Computed values

Within BEEF-vdW, Ga replacing Sn (site 1 of 2) in TiPt12Sn3 (P4/mmm) (sublattice concentration 1/6) (remark: doubtful: it includes the strain energy of another functional's geometry) is found to have a ΔE_sub of -0.28 eV.

ferroelectric orthorhombic ZrO2 (110) (thickness t = 10.9 Å) was studied in PBEsol, where its electron affinity (EA) equals 2.15 eV. Measurements on ZrO2 (phase not stated) find an electron affinity of 2.07 eV.